Simulation summary

Q: What does PBE give for NdPtSn (space group Pnma)?
A: The atomic volume is 24 Å³ per atom.

Q: What does r²SCAN+rVV10 give for ordered Mg₀.₂₅Hg₀.₇₅Se (space group P4̄m2)?
A: The net spin moment is 0.0 Bohr magnetons per atom.